First-principles data

* glassy SiO<sub>2</sub> of low density, one Kr atom, at the saddle point of the hop through one cell's limiting aperture, a ring window of 8 Si and 8 O atoms, centered 2.36 Å from the closest atom of the undeformed glass, nearest contact Kr–O 2.78 Å: r²SCAN+rVV10 (remark: the glass is a bond-switching model) krypton partial charge from Bader analysis 0.02 e, max. glass-atom displacement 0.49 Å, glass strain energy 0.52 eV
* hydrogenated amorphous silicon-carbon alloy (a-SiC:H) with 42 at.% H (model composition Si<sub>40</sub>C<sub>44</sub>H<sub>60</sub>), one Kr atom, guest at the saddle point, in the migration bottleneck of one glass model, centred 1.53 Å from the nearest atom before gas insertion, tightest contact Kr to H 2.46 Å: r²SCAN+rVV10 (remark: the glass is a bond-switching model) krypton partial charge from Bader analysis 0.00 e, max. glass-atom displacement 2.30 Å, glass strain energy 1.21 eV
* a-AlN, one Kr atom, guest at the saddle point, in the migration bottleneck of one glass model, centred 1.99 Å from the nearest atom before gas insertion, tightest contact Kr to Al 2.35 Å: r²SCAN+rVV10 (remark: a learned potential made the glass; bonds of the glass change; a lower path may be missing) krypton partial charge from Bader analysis -0.22 e, max. glass-atom displacement 0.59 Å, glass strain energy 2.68 eV
* SiBCN glass (H atomic fraction 8%, model stoichiometry Si<sub>28</sub>B<sub>24</sub>N<sub>54</sub>C<sub>8</sub>H<sub>10</sub>), one Kr atom, at one cell's bottleneck, in a ring of 5 Si, 4 B, 1 C and 8 N atoms, centred 1.68 Å from the nearest atom of the undisturbed glass, closest contact Kr to H 1.94 Å, at the transition state: r²SCAN+rVV10 (remark: the glass is a bond-switching model) krypton partial charge from Bader analysis 0.02 e, max. glass-atom displacement 0.27 Å, glass strain energy 0.32 eV
* amorphous sp²-bonded BN, one Kr atom, at one cell's lowest site, centred 2.76 Å from the nearest atom of the undisturbed glass, closest contact Kr to N 3.01 Å, at rest: r²SCAN+rVV10 (remark: the glass is a bond-switching model) krypton partial charge from Bader analysis 0.00 e, max. glass-atom displacement 0.25 Å, glass strain energy 0.12 eV